DFT results

formula; symmetry; theory; minimum Ti–Ti interatomic distance [Å]; minimum titanium–vanadium bond distance d_min [Å]; minimum titanium–gold bond distance d_min [Å]
Ti2VAu; Ama2; r²SCAN; 2.51; 2.51; 2.78